Simulation summary

compound	case	method	remark	result
α-cristobalite SiO2(101) with a single-silanol density of 4.9 nm⁻²	reaction O-Ta(NtBu)(NEtMe)2* + H2O → O-Ta(NtBu)(NEtMe)(OH)* + HNEtMe (co-reactant's ligand exchange; following O-H* + Ta(NtBu)(NEtMe)3 → O-Ta(NtBu)(NEtMe)2* + HNEtMe; the grafted Ta is bonded to one O of the surface), 1.63 nm² supercell	RPBE//r²SCAN+rVV10	not checked against measurements; the reference surface relaxed to a lower form	E_ads before reaction (negative = bound) -0.26 eV; ΔE from infinitely separated reactants to infinitely separated products -0.49 eV; E(separated products) − E(separated reactants) at the best site found -0.74 eV; ΔE_rxn from separated reactants to products still adsorbed on the surface -0.16 eV; energy of desorption of the volatile reaction product -0.33 eV
Si(111) slab with every first-layer Si terminated by a single OH	surface O atom (bonded to H and Si, and to Zr of the adsorbate; donating an H bond to Cl; level with the adsorbate-free surface's top heavy atom) beside reacted ZrCl4 (split into Cl3Zr (on O) and Cl (with no bond to the surface)), adsorbed at an areal density of 0.87/nm²	HSE06 ΔSCF on r²SCAN+rVV10 geometries	its lab check passed, but had no case like this; an idealized termination; other products may be lower	O 1s binding energy (referenced to the vacuum level of the adsorbate-free surface, calibrated to one measured line) 536.43 eV